Simulation summary

r2SCAN predicts that a free-standing 1.13 nm thick (112) film of NbAs (space group I41md) (10 atomic layers, unlike faces with the top one Nb-terminated, with 3.2 Cl atoms/nm² adsorbed in an ordered layer on the top face) (remark: not checked against measurements; magnetic here, unlike the bulk, perhaps spuriously) has an E_ads per Cl atom (vs. ½ Cl₂, negative = exothermic, ZPE excluded) of -3.28 eV.